Task: estimate the PET-OMat-S (machine-learned potential) result for cubic Ru-Co compound Ru7Co (Im-3m).
Answer: volume 14 Å³ per atom

Task: estimate the SevenNet-l3i5 (machine-learned potential) result for Hf3ZrSe8 (I-42m).
Answer: volume 24 Å³ per atom

Q: What does r²SCAN+D3(BJ) give for tetragonal tin sulfide SnS2 (I-42d)?
A: The volume is 27 Å³ per atom.

Q: What does PBE+D3(BJ) give for orthorhombic molybdenum tin sulfide Mo3SnS8 (Imm2) ((010)-plane biaxial strain: +1.5%)?
A: The volume is 19 Å³ per atom.

Q: What does rev-vdW-DF2 give for trigonal SiH (P-3m1)?
A: The shear modulus (Hill average) is 19.65 GPa, the Young's modulus (Hill average) is 46.62 GPa, the elastic constant C11 is 115.3 GPa, the elastic constant C12 is 29.98 GPa and the elastic constant C13 is 6.45 GPa.

Q: What does DFT (PBE) give for KVH3 (Pm-3m)?
A: The lattice constant a is 3.887 Å, the density is 2.631 g/cm³ and the mean distance to the nearest neighbour is 2.104 Å.

Task: estimate the DFT (PBE) result for cubic platinum silicide PtSi (Fm-3m).
Answer: density 11.49 g/cm³, mean distance to the nearest neighbour 2.526 Å, lattice constant a 5.053 Å and shortest distance from Pt to another atom 2.526 Å
In experiments on PtSi (MnP type, Pnma), the density is 12.394 g/cm³ (X-ray density).

Q: What does DFT (PBEsol) give for PtAg (Pm-3m)?
A: The density is 15.95 g/cm³, the mean distance to the nearest neighbour is 2.736 Å, the lattice constant a is 3.159 Å and the shortest distance from Pt to another atom is 2.736 Å.